formula; functional; remark; carrier density per unit area [10¹²/cm²]; average potential barrier height [eV]; smallest buckling of any nitride plane [Å]; 2DEG depth [Å]; intersubband spacing [eV]
TiC-gated GaN with a 10-monolayer nitride barrier (layer sequence 9×Al, 1×Ga) and In in channel monolayer 4 at strain ε = +0.3%; PBE; planes in order from the GaN; 7.44; 2.30; 0.58; 8.06; 0.952
NbN/AlN (14 ML)/GaN at +0% strain with In in channel layer 2; LDA; planes in order from the GaN; 43.4; 1.71; 0.53; 3.33; 0.889